Q: What does RPA@PBEsol//r2SCAN+rVV10 give for atomic F adsorbed on Ru(0001), with a quarter layer of O in hcp hollows (2×2) (surface coverage 0.99 /nm²) (remark: not checked against measurements)?
A: The adsorption energy, negative when adsorption is favourable is -3.22 eV.

Task: estimate the rev-vdW-DF2//r2SCAN+rVV10 result for Hf(NEtMe)4 adsorbed on bare α-quartz SiO2(0001), closed by siloxane bridges (molecular adsorbate, areal density 0.70 nm⁻²) (remark: not checked against measurements).
Answer: adsorption energy, negative when adsorption is favourable -0.66 eV

Task: estimate the rev-vdW-DF2 result for the cyclo[C(CHCH₃)CHCHCHCH] surface species on molybdenum (110) (remark: this method missed its lab check).
Answer: surface binding energy of the adsorbate, Eb (negative if bound) -3.71 eV and E_f (vs. CH₄(g), H₂(g)) 4.57 eV

Q: What does rev-vdW-DF2//r2SCAN+rVV10 give for Ta(NtBu)(NEtMe)3 adsorbed on hydroxylated α-Al2O3(0001), with 15.3 bridging OH per nm² (molecular adsorbate, areal density 0.73 nm⁻²) (remark: not checked against measurements)?
A: The adsorption energy, negative when adsorption is favourable is -0.97 eV.

Q: What does optB88-vdW//rev-vdW-DF2 give for SiO adsorbed on Si-terminated NiSi2(111) (remark: the same calculation in rev-vdW-DF2 missed its lab check)?
A: The surface binding energy of the adsorbate, Eb (negative if bound) is -2.53 eV and the formation energy relative to H₂O(g), SiH₄(g) and H₂(g) is -1.30 eV.

Q: What does r2SCAN+rVV10//rev-vdW-DF2 give for CH₃OH(ads) on RuAl(100) with Al termination (remark: the same calculation in rev-vdW-DF2 missed its lab check)?
A: The surface binding energy of the adsorbate, Eb (negative if bound) is -0.85 eV and the formation energy relative to CH₄(g), H₂O(g) and H₂(g) is 0.42 eV.

Task: estimate the HSE06-D3//r2SCAN+rVV10 result for HfCp(NMe2)3 adsorbed on Ge(100)-(2×1), with one H on each dimer atom (molecular adsorbate, areal density 0.78 nm⁻²) (remark: not checked against measurements).
Answer: adsorption energy, negative when adsorption is favourable -0.87 eV

Task: estimate the rev-vdW-DF2//r2SCAN+rVV10 result for OH on the Si(100)-(2×1):H surface, one H on every dimer atom (molecular adsorbate, areal density 0.85 nm⁻²) (remark: not checked against measurements; a bond of the surface opens).
Answer: adsorption energy, negative when adsorption is favourable -2.64 eV